First-principles data

At the DFT-r2SCAN level, SrPt2CuGa (No. 119) shows a Cu quadrupolar coupling constant CQ (absolute value) of 4.06 MHz, a max. NQR freq. (Cu) of 2.03 MHz, a gallium electric field gradient (Vzz) of -0.48 ×10²¹ V/m², a quadrupole asymmetry parameter for gallium of 0.00, a Ga quadrupolar coupling constant CQ (absolute value) of 1.97 MHz and a max. NQR freq. (Ga) of 0.985 MHz.